Computed values

formula, space group, theory, result
Cd1 Mg4 O6 Zn1, No. 6, SevenNet-l3i5+D3(BJ) (machine-learned potential), shear modulus (Hill average) 82.62 GPa; Young's modulus (Hill average) 211.2 GPa; highest zone-centre vibration of the computed cell 601.7 cm⁻¹; energy of mixing from Mg2ZnO3 and Mg2CdO3 in the P2/m structure 0.025 meV/atom; Poisson's ratio (Hill average) 0.278; longitudinal speed of sound in a polycrystal 7.300 km/s
CdZn3Se4, I-42m, Stillinger-Weber (force field), shear modulus (Hill average) 29.51 GPa; Young's modulus (Hill average) 76.72 GPa; elastic constant C11 97.83 GPa; elastic constant C12 50.00 GPa; elastic constant C13 46.51 GPa; elastic constant C33 93.72 GPa
As1 Ga3 In1 N3, No. 8, MACE-MPA-0 (machine-learned potential), shear modulus (Hill average) 38.81 GPa; Young's modulus (Hill average) 102.4 GPa; Poisson's ratio (Hill average) 0.319; Vickers hardness (empirical estimate) 5.860 GPa; longitudinal speed of sound in a polycrystal 4.968 km/s; transverse speed of sound in a polycrystal 2.562 km/s
MnCoFe6Pt2Ni6, Cm, SevenNet-0 (machine-learned potential), shear modulus (Hill average) 47.31 GPa; Young's modulus (Hill average) 125.7 GPa; highest zone-centre vibration of the computed cell 285.1 cm⁻¹; energy of mixing from MnFe3PtNi3 and CoFe3PtNi3 in the Cm structure 4.995 meV/atom; Poisson's ratio (Hill average) 0.328; longitudinal speed of sound in a polycrystal 4.202 km/s
NaAlPb2O6, R3, GGA-PBEsol, shear modulus (Hill average) 60.79 GPa; Young's modulus (Hill average) 154.8 GPa; elastic constant C11 213.7 GPa; elastic constant C12 96.34 GPa; elastic constant C13 62.29 GPa; elastic constant C33 170.7 GPa
Cu2 In1 S6 Sn2 Y1, No. 5, MACE-MPA-0 (machine-learned potential), shear modulus (Hill average) 15.04 GPa; Young's modulus (Hill average) 38.70 GPa; highest zone-centre vibration of the computed cell 277.3 cm⁻¹; energy of mixing from YCuSnS3 and InCuSnS3 in the Ama2 structure -1.283 meV/atom; Poisson's ratio (Hill average) 0.286; longitudinal speed of sound in a polycrystal 3.244 km/s
Ca2 La1 Zn3, No. 123, PET-MAD-S 1.6 (machine-learned potential), shear modulus (Hill average) 21.68 GPa; Young's modulus (Hill average) 54.58 GPa; elastic constant C11 55.16 GPa; elastic constant C12 27.09 GPa; elastic constant C13 28.27 GPa; elastic constant C33 62.48 GPa
PdNi2Ge2Si, P4mm, MACE-MPA-0 (machine-learned potential), shear modulus (Hill average) 37.34 GPa; Young's modulus (Hill average) 101.3 GPa; elastic constant C11 160.4 GPa; elastic constant C12 77.95 GPa; elastic constant C13 96.76 GPa; elastic constant C33 217.6 GPa